We ran DFT (PBEsol) on tetragonal TaCuSi2 (P4/nmm) and found that its minimum optical phonon frequency ω_min at the Γ point (imaginary modes negative) is 107.3 1/cm.